According to DFT (r2SCAN), a Ga atom (bonded to 5 O; 2.91 Å from the defect) at interstitial H (charge +1; as a hydroxyl; nearest metals Zn at 2.4 Å, Zn at 2.5 Å, In at 2.6 Å, Ga at 2.9 Å and In at 3.0 Å) in amorphous InGaZnO4 (cooled at 3 K/ps) (remark: such values missed their lab check; a learned potential made the glass; includes a lasting rearrangement of the glass) has a ⁷¹Ga quadrupole coupling constant (C_Q) of -21.6 MHz and an EFG tensor asymmetry of 0.70.

According to PBEsol ΔSCF on r2SCAN+rVV10 geometries, a C atom (in C6H15O3Si; bonded to 2 H, O and C; one of 3 alike) of the adsorbed product of the step O-H* + Si(OEt)4 → O-Si(OEt)3* + EtOH on am-SiO2 with a surface OH concentration of 4.1 per nm² (coverage 0.69 per nm²) (remark: its lab check passed, but had no case like this; one small patch, and a learned potential made the glass; the surface is metastable, as it has a lower form; the product may have lower forms) has a C 1s binding energy (referenced to the vacuum level of the adsorbate-free surface, calibrated to one measured line) of 291.98 eV.